Calculated properties

Crystal, Case, Theory, Result, experiment
wurtzite BN, -, DD-RSH-CAM, calculated largest energy gap near the Fermi level 7.605 eV; calculated energy gap between occupied and unoccupied states 7.605 eV, "BN (hexagonal, P63/mmc): band gap 6.4 eV (approximate)"
wolframite-type GaTaO4, "Gd substitutional on Ta, 1 of 4 replaced", SCAN+rVV10, total spin magnetic moment of the cell 5 μ_B; max. atomic spin moment m_s 6.765 μ_B, -